Calculated properties

## amorphous InGaZnO4, O atom (of those within 4 Å) whose 1s level changes most at an O vacancy (charge +2)
r2SCAN with half a core hole results
remark: such values missed their lab check; a learned potential made the glass; some sites include a lasting rearrangement of the glass
O K-edge XAS centroid shift std. dev. (1σ, 64 sites): 0.31 eV
change in centroid energy of an atom's O K-edge absorption on introducing the defect, averaged over the 3 sites with a first coordination shell of 2 Ga and 2 Zn: -0.14 eV
change in centroid energy of an atom's O K-edge absorption on introducing the defect, averaged over the 4 sites with a first coordination shell of 2 In and 1 Ga: -0.32 eV
shift of the centroid of the O K-edge absorption (relative to the same atom without the defect, mean over the 9 sites where it's bonded to 2 In, 1 Ga and 1 Zn): -0.08 eV
change in centroid energy of an atom's O K-edge absorption on introducing the defect, averaged over the 6 sites with a first coordination shell of 3 In and 1 Ga: -0.42 eV
change in centroid energy of an atom's O K-edge absorption on introducing the defect, averaged over the 4 sites with a first coordination shell of 3 In and 1 Zn: -0.16 eV

## amorphous multicomponent oxide with In, Ga and Zn cations in a mole ratio of 1:1:2, hydroxyl's O at interstitial H (charge +1)
LAK with a full core hole on r2SCAN geometries results
remark: such values missed their lab check; a learned potential made the glass; some sites include a lasting rearrangement of the glass
O K-edge XAS centroid shift std. dev. (1σ, 16 sites): 0.25 eV
change in centroid energy of an atom's O K-edge absorption on introducing the defect, averaged over the 3 sites with a first coordination shell of 1 Ga and 1 Zn: 0.82 eV
change in centroid energy of an atom's O K-edge absorption on introducing the defect, averaged over the 4 sites with a first coordination shell of 2 In and 1 Zn: 0.90 eV
change in centroid energy of an atom's O K-edge absorption on introducing the defect, averaged over the 3 sites with a first coordination shell of 1 In and 2 Zn: 0.90 eV